bare Mo(110) versus amorphous SiO2 with 4.1 OH per nm², initial uptake of tricarbonyl(trimethylenemethane)ruthenium after the inhibitor butylphosphonic acid (100 Pa; a full layer wherever it stays), precursor at 10 Pa
functional: transition-state theory on optB88-vdW//r2SCAN+rVV10 (no better than guessing on published processes)
remark: r2SCAN+rVV10 missed its lab check on sticking probabilities; first steps on ideal surfaces, not a film's selectivity; one patch of a glass that a learned potential made; the reference surface relaxed to a lower form; the slab has a lower form; this approach missed its lab check on selectivity; uptake on Mo(110) may be too low; uptake on SiO2 may be too high
log10 of the uptake rate on Mo(110) over that on SiO2 (150 °C): -72.3
log10 of the uptake rate on Mo(110) over that on SiO2 (250 °C): -58.7